Calculated properties

Task: estimate the DFT-PBEsol result for Sb_Si–Vac_Si in 4H-carborundum (in the lowest-energy configuration along its migration path) (remark: a rival form or path lies close; the supercell may bias an open shell's anisotropy; not checked against measurements).
Answer: lowest principal value of the elastic dipole (positive if it expands the crystal) (charge -2, Fermi level at the valence band top) 6.6 eV, middle principal value of the elastic dipole (positive if it expands the crystal) (charge -2, Fermi level at the valence band top) 15.1 eV and highest principal value of the elastic dipole (positive if it expands the crystal) (charge -2, Fermi level at the valence band top) 24.3 eV

Task: estimate the DFT-HSE06 result for F_O–Nᵢ in monoclinic hafnium(IV) oxide in P2₁/c (most stable configuration of each charge state) (remark: not checked against measurements).
Answer: lowest principal value of the elastic dipole (positive if it expands the crystal) (charge 0) 2.8 eV, middle principal value of the elastic dipole (positive if it expands the crystal) (charge 0) 8.3 eV and highest principal value of the elastic dipole (positive if it expands the crystal) (charge 0) 10.4 eV